Computed values

[WC] CaMnF6 (Fm-3m), Ga substituting for Mn, 1 in 4: net spin magnetic moment per cell = 8 μ_B, max. atomic spin moment m_s = 2.461 μ_B
[DFT-r2SCAN] Hf1 N2 O1 Zr1 (I4mm), neutral V_Zr, 25-atom supercell: net spin magnetic moment per cell = 4 μ_B, max. atomic spin moment m_s = 0.608 μ_B
[DFT-HSE06] cobalt dioxide, Ni_Co in a sheet, 1 out of 12: net spin magnetic moment per cell = 11 μ_B, max. atomic spin moment m_s = 1.087 μ_B
[WC] Ca1 O6 Sn2 Sr1 (Pmn21), N_O (site 4 of 4), 1 out of 24: net spin magnetic moment per cell = 1 μ_B, max. atomic spin moment m_s = 0.803 μ_B
[DFT-r2SCAN] Bi2 Ca1 Mn2 (P-3m1), neutral Mn_Bi, 30-atom supercell (remark: doubtful: the moment doesn't fit the electron count, so bands are partly filled on this k-mesh): net spin magnetic moment per cell = 4.25 μ_B, max. atomic spin moment m_s = 4.463 μ_B
[AK13] calcium tungstate (C2/c), Co_W, 1 out of 4: net spin magnetic moment per cell = 3 μ_B, max. atomic spin moment m_s = 1.556 μ_B
[LAK] monocalcium aluminate (P21/m), K_Ca, 1 out of 4 (remark: doubtful: the moment doesn't fit the electron count, so bands are partly filled on this k-mesh): net spin magnetic moment per cell = 0.891 μ_B, max. atomic spin moment m_s = 0.105 μ_B
[DFT-PBEsol] Cs4 Fe1 O3 (P-1), Al_Fe, 1 out of 4 (remark: doubtful: the moment doesn't fit the electron count, so bands are partly filled on this k-mesh): net spin magnetic moment per cell = 12 μ_B, max. atomic spin moment m_s = 3.021 μ_B
[DFT (LDA)] A-type yttria, Nb_Y, 1 out of 18: net spin magnetic moment per cell = 2 μ_B, max. atomic spin moment m_s = 1.408 μ_B
[DFT-r2SCAN] Co8 Nb1 Ta2 Ti1 (Cm), Zr_Ta (next to 12 Co, 3 Ta and 1 Ti), 1 out of 6 (remark: doubtful: two programs disagree under PBEsol): net spin magnetic moment per cell = 33.38 μ_B
[DFT-PBEsol] Mg3 Se1 Te2 (Cc), Ag_Mg (site 1 of 3), 1 out of 18: net spin magnetic moment per cell = 0.961 μ_B, max. atomic spin moment m_s = 0.166 μ_B
[DFT-HSE06] In3Ga5N8 (Cm), neutral Ga vacancy (site 3 of 3), 32-atom cell (remark: doubtful: the moment doesn't fit the electron count, so bands are partly filled on this k-mesh): net spin magnetic moment per cell = 2 μ_B, max. atomic spin moment m_s = 0.577 μ_B
[mBJ] B1 O3 Rh1 (R-3c), Pt_Rh, 1 out of 8: net spin magnetic moment per cell = 1 μ_B, max. atomic spin moment m_s = 0.539 μ_B
[DFT-r2SCAN] barium oxide (P42/mnm), La_Ba, 1 out of 16 (remark: doubtful): net spin magnetic moment per cell = 0.250 μ_B, max. atomic spin moment m_s = 0.006 μ_B
[vdW-DF] MgBi2O6 (P42/mnm), Co substituting for Bi, 1 in 8: net spin magnetic moment per cell = 2.074 μ_B, max. atomic spin moment m_s = 1.065 μ_B
[AM05] Cl5 Cs2 In1 (P4/mmm), Te_Cl (6-fold site), 1 out of 20: net spin magnetic moment per cell = 1 μ_B, max. atomic spin moment m_s = 0.419 μ_B
[MGGAC] alpha-Ga2O3 (R-3c), Au substituting for Ga, 6.25% Au: net spin magnetic moment per cell = 1.998 μ_B, max. atomic spin moment m_s = 0.998 μ_B
[optB88-vdW] Br2 I1 Ti1 (Ama2), neutral Ti-on-I antisite defect, 32-atom cell (remark: doubtful): net spin magnetic moment per cell = 3.008 μ_B
[r2SCAN+D3(BJ)] 4H-gallium selenide, Cd_Ga (site 2 of 4), Cd doping level: 12.5% (remark: doubtful): net spin magnetic moment per cell = 0.156 μ_B, max. atomic spin moment m_s = 0.121 μ_B
[DFT-r2SCAN] C6 Si5 Sn1 (P-4m2), neutral V_C (site 2 of 3), 48-atom supercell (remark: doubtful): net spin magnetic moment per cell = 0.275 μ_B, max. atomic spin moment m_s = 0.021 μ_B
[r2SCAN+D4] Cl6 Fr2 In1 Li1 (Fm-3m), Zn_In, 1 out of 4: net spin magnetic moment per cell = 1 μ_B, max. atomic spin moment m_s = 0.116 μ_B
[HSE03] MnPt7 (I4/mmm), neutral O interstitial, 32-atom cell (remark: doubtful): net spin magnetic moment per cell = 2.074 μ_B
[r2SCAN+D3(BJ)] Ga1 Mg2 N4 P1 (Pmn21), Hg_Ga, 1 out of 4: net spin magnetic moment per cell = 1 μ_B, max. atomic spin moment m_s = 0.308 μ_B
[r2SCAN+rVV10] Ge1 O8 Ti1 Zr2 (Imm2), neutral V_Zr (site 1 of 2), 36-atom supercell: net spin magnetic moment per cell = 4 μ_B, max. atomic spin moment m_s = 1.166 μ_B